Calculated properties

fully H-covered Ge(111) (one terminal H per top Ge), surface Ge atom (bonded to 4 Ge; 0.8 Å below the surface's top heavy atom; one of 9 alike) | r2SCAN+rVV10 | length of the Ge–Ge bond 2.44 Å